Ba3La3AlGa2Si3 [C2], fixed Ca3La3AlGa2Si3 cell
functional: AM05
density of states within about 0.4 eV of the Fermi energy: 0.683 states/eV per atom

LuNiF6 [R-3], fixed LuRhF6 cell
functional: HSE
magnetization M: 0.12 Bohr magnetons per atom

GeZr3C3Sn [Amm2]
functional: GGA-PBEsol
remark: without LO-TO splitting
top zone-centre optical mode: 573 1/cm

InGa3As3Sb [Pm]
functional: r2SCAN+rVV10
remark: doubtful: it includes the strain energy of another functional's geometry
formation energy from the elements: -0.31 eV per atom